ZrRh (space group Cmcm) / r2SCAN meta-GGA / ΔH_f: -0.85 eV per atom
Lu7Pt4Ge6 (space group Fmmm) / r2SCAN meta-GGA / ΔH_f: -0.95 eV per atom
YSbSi2Se6 (space group R3) / rev-vdW-DF2 / ΔH_f: -0.73 eV per atom
MgRu4Sn3 (space group R-3m) / r2SCAN meta-GGA / ΔH_f: -0.17 eV per atom
K2CrCl4 (space group Cmce) / r2SCAN+rVV10 / ΔH_f: -1.96 eV per atom; vs measured: K2CrCl4 (phase not stated): formation enthalpy -303.6 kcal/mol
MnOs2O6 (space group P321) / r2SCAN meta-GGA / ΔH_f: -1.35 eV per atom
NiMoN2 (space group P6_3/mmc) / r2SCAN meta-GGA / ΔH_f: -0.32 eV per atom
alpha-bismuth(III) oxide (space group P2_1/c) / r2SCAN meta-GGA / ΔH_f: -1.28 eV per atom; vs measured: formation enthalpy -574 kJ/mol (monoclinic, 298 K)
Cs10Fe2O3Se5 (space group P-3m1) / r2SCAN+rVV10 / ΔH_f: -1.43 eV per atom
MgHfF6 (space group P4/mmm) / r2SCAN0 / ΔH_f: -4.02 eV per atom
RbMgP (space group P4/nmm) / GGA-PBE / ΔH_f: -0.64 eV per atom
barium tantalum oxynitride (space group P3_121) / GGA-PBE / ΔH_f: -2.38 eV per atom
ZnSn2Cl6 (space group C2) / r2SCAN+rVV10 / ΔH_f: -1.22 eV per atom
CsRbO2 (space group C222_1) / r2SCAN meta-GGA / ΔH_f: -1.12 eV per atom
Na2CdO2 (space group P2_1/c) / HSE06 hybrid DFT / ΔH_f: -1.18 eV per atom
BaCo2O4 (space group C2) / r2SCAN+U / ΔH_f: -1.71 eV per atom
NiCu3 (space group Pm-3m) / r2SCAN meta-GGA / ΔH_f: 0.03 eV per atom
Ba3Zn2As4 (space group C2/m) / r2SCAN meta-GGA / ΔH_f: -1.05 eV per atom
cubic perovskite thallium manganese fluoride / HSE06 hybrid DFT / ΔH_f: -2.48 eV per atom
VBr2Cl (space group C2/m) / r2SCAN+U+rVV10 / ΔH_f: -1.19 eV per atom
Na3BiO3 (space group I-43m) / r2SCAN meta-GGA / ΔH_f: -1.56 eV per atom
Ba2CoMnO6 (space group C2/m) / r2SCAN+U / ΔH_f: -2.25 eV per atom
TlLu2AsSe2 (space group R-3m) / r2SCAN+rVV10 / ΔH_f: -1.58 eV per atom
thallium indium ditelluride (space group I-4m2) / r2SCAN+rVV10 / ΔH_f: -0.40 eV per atom
LuPdZn2 (space group Fm-3m) / r2SCAN meta-GGA / ΔH_f: -0.51 eV per atom
CsSrLuCl6 (space group R3) / GGA-PBE / ΔH_f: -2.32 eV per atom
CsLiF2 (space group Ima2) / r2SCAN0 / ΔH_f: -3.01 eV per atom
LaMnTeO6 (space group C2/c) / r2SCAN meta-GGA / ΔH_f: -2.22 eV per atom
BaHfSe3 (space group R-3c) / r2SCAN+rVV10 / ΔH_f: -1.89 eV per atom
LiCdBO3 (space group P-6) / r2SCANh / ΔH_f: -2.16 eV per atom
TeSe2 (space group P-3m1) / r2SCAN+rVV10 / ΔH_f: 0.00 eV per atom
Rh2CuSi (space group P4/mmm) / r2SCAN meta-GGA / ΔH_f: -0.53 eV per atom